First-principles data

[DFT-r2SCAN] tetragonal Sr2Fe2OSe2F2 (#139), FM state: net magnetization = 0.89 Bohr magnetons per atom